Calculated properties

compound  symmetry  method  remark  result
Ba3CaS4  Cmmm  r2SCAN+rVV10  -  elastic constant (C11) 86.3 GPa; elastic constant (C12) 18.3 GPa; elastic constant (C13) 44.1 GPa; elastic constant (C22) 111 GPa; elastic constant (C23) 19.2 GPa; elastic constant (C33) 83.6 GPa
Tl₂YNpO₆  Fm3̄m  r2SCAN  -  highest NQR line (O) 0.498 MHz
Sr₂FeAs₂O₆  C2/m  r2SCAN+U  -  other spins edge below the valence band top 0.38 eV; other spins edge above the conduction band bottom 0.39 eV
Na₄Ca₂GeAs₄  Cc  r2SCAN+rVV10  -  volume 24.8 Å³/atom
La₈GaGe₂  C2/m  r2SCAN  -  states at the Fermi level per eV per atom of its element (La 5d) 0.89; states at the Fermi level per eV per atom of its element (La 4f) 0.11; states at the Fermi level per eV per atom of its element (Ga 4s) 0.018; states at the Fermi level per eV per atom of its element (Ga 4p) 0.33; states at the Fermi level per eV per atom of its element (Ge 4s) 0.026; states at the Fermi level per eV per atom of its element (Ge 4p) 0.22
MgRuIn₄  I4/mcm  r2SCAN  -  mean Bader basin volume (Mg) 6.4 Å³; mean Bader basin volume (Ru) 23.3 Å³; mean Bader basin volume (In) 25.1 Å³
SiO₂  C222₁  r2SCAN  -  mean Bader basin volume (Si) 2.7 Å³; mean Bader basin volume (O) 19.0 Å³
Mg₄AgIn₇  C2/m  r2SCAN  -  nearest neighbours (In–In) 3.11 Å; nearest neighbours (Mg–Ag) 3.11 Å; nearest neighbours (Mg–In) 3.11 Å
Tl₂Ce₂MnS₆  C2/m  r2SCAN+rVV10  -  volume 27.1 Å³/atom
Co₂CrSi  Fm3̄m  r2SCAN  -  states at the Fermi level per eV per atom of its element (Co 3d) 0.26; states at the Fermi level per eV per atom of its element (Cr 3d) 1.28; states at the Fermi level per eV per atom of its element (Si 3p) 0.13
NaLiCaI₄  Imma  r2SCAN+rVV10  -  mean Bader basin volume (Na) 9.8 Å³; mean Bader basin volume (Li) 4.3 Å³; mean Bader basin volume (Ca) 14.6 Å³; mean Bader basin volume (I) 55.6 Å³
LaZr₂Rh₂  I4/mmm  r2SCAN  -  electrons per atom (filled shells, La 5d) 2.1; band centre from the Fermi level (filled shells, La 5d) -1.83 eV; electrons per atom (filled shells, La 4f) 0.1; band centre from the Fermi level (filled shells, La 4f) -1.57 eV; electrons per atom (filled shells, Zr 4d) 3.0; band centre from the Fermi level (filled shells, Zr 4d) -2.10 eV
Sc2RhAl3  P63/mmc  r2SCAN  -  log moment slope with log volume 1.51; hydrostatic bulk modulus 118 GPa
Sm₄Ge₃S₁₂  R3c  r2SCAN  4f levels left out  gap slope with pressure -9.3 meV/GPa; calculated gap slope with log volume 0.53 eV; calculated least direct gap slope with log volume -0.14 eV; hydrostatic bulk modulus 56.8 GPa
LaY₂ScS₄  P2/m  r2SCAN  -  shear modulus 44.2 GPa; Young's modulus 115 GPa; Poisson ratio 0.30; density 4.74 g/cm³; hydrostatic bulk modulus 94.5 GPa; universal anisotropy index 2.8
Sr₂RhO₄  I4₁/acd  r2SCAN  -  net moment 0.14 μB/atom
VNiSb₂  Pnma  r2SCAN  -  quadrupole coupling size (Ni) 7.69 MHz; highest NQR line (Ni) 4.24 MHz
Na₃Bi₃US₈  R3̄m  r2SCAN+rVV10  -  hole mass (in the ab plane) 11 m_e; hole mass (along c) 25 m_e
Cs₄Mo₅O₁₅(P₂O₇)  C222₁  r2SCAN + spin-orbit coupling  -  valence spin splitting 0.00 meV; conduction spin splitting 0.00 meV
ReSeS  P1̄  r2SCAN+rVV10 shifted to the HSE06 gap  -  calculated onset above band gap 0.05 eV; onset of direct absorption at 10 per μm 2.25 eV; direct absorption at 589 nm 5.7 per μm; efficiency of an ideal solar cell 0.5 μm thick by direct absorption 28.3 %
La6Ir2Pt  P-31m  r2SCAN  -  states at the Fermi level per eV per atom of its element (La 5d) 0.81; states at the Fermi level per eV per atom of its element (La 4f) 0.077; states at the Fermi level per eV per atom of its element (Ir 5d) 0.10; states at the Fermi level per eV per atom of its element (Pt 5d) 0.11
Y4OsCl4  C2/c  r2SCAN+rVV10  -  mean Bader basin volume (Y) 16.8 Å³; mean Bader basin volume (Os) 37.5 Å³; mean Bader basin volume (Cl) 30.0 Å³
InGaSeS  P3m1  r2SCAN+rVV10  -  mean Bader charge (In) 0.77 e; mean Bader charge (Ga) 0.86 e; mean Bader charge (Se) -0.75 e; mean Bader charge (S) -0.89 e
C₈H₅Mn₂NO₈  P1̄  r2SCAN+rVV10 shifted to the HSE06 gap  -  calculated onset above band gap 0.00 eV; onset of direct absorption at 10 per μm 4.84 eV; direct absorption at 589 nm 0.00 per μm; efficiency of an ideal solar cell 0.5 μm thick by direct absorption 10.4 %
RbKSb₂S₄  C2  r2SCAN+rVV10  -  quadrupole coupling size (K) 1.93 MHz; highest NQR line (K) 1.01 MHz
C₈H₇F₃O  P2₁2₁2₁  r2SCAN+rVV10  -  energy above hull 229 meV/atom; cohesive energy 4.92 eV/atom; density 1.58 g/cm³
CuPd₂Te₄  C2/m  r2SCAN  -  energy of formation -0.24 eV/atom
BaNb₂N₄  Cc  r2SCAN  -  nearest neighbours (Nb–N) 1.91 Å; nearest neighbours (Ba–N) 2.67 Å
Sr₂UNpO₆  P2₁/c  r2SCAN+U  -  net moment 0.50 μB/atom
Cr4Mn2Al3C3  C2/c  r2SCAN  -  nearest neighbours (Cr–C) 1.96 Å; nearest neighbours (Mn–C) 2.03 Å; nearest neighbours (Mn–Al) 2.63 Å
Zr₃Fe₂Ir  P4/mmm  r2SCAN  -  calculated band gap 0.00 eV
Y2Pt4CuGe3  P-4m2  r2SCAN  -  permittivity at 633 nm (ε1) -3.6; permittivity at 633 nm (ε2) 14